DFT results

Crystal & Case & Functional & Remark & Result \\
\hline
bare CoSi2(111), ending in a Si-Co-Si trilayer & Co atom (bonded to 3 C and N, and to Si of the surface) of intact adsorbed Co(CO)3(NO), coverage 0.91 per nm² & RPBE ΔSCF on r2SCAN+rVV10 geometries & not checked against measurements; at best metastable, as a reacted form is lower; less sure for a transition metal in a compound & Co 2p3/2 XPS chemical shift with respect to Co bound to N and 3 C in gas-phase Co(CO)3(NO), aligned to the vacuum level by adding the adsorbate-free surface's work function -2.67 eV \\
bare Co(0001) slab & surface Co atom (bonded to H and 9 Co; level with the adsorbate-free surface's top heavy atom; one of 2 alike) beside reacted MeSH (split into CH3S (on Co) and H (on Co)), θ = 1.19 nm⁻² & PBEsol ΔSCF on r2SCAN+rVV10 geometries & its lab check passed, but had no case like this; other products may be lower; about the mean of a spin-split line & Co 2p3/2 core-level shift with respect to the substrate line -0.16 eV \\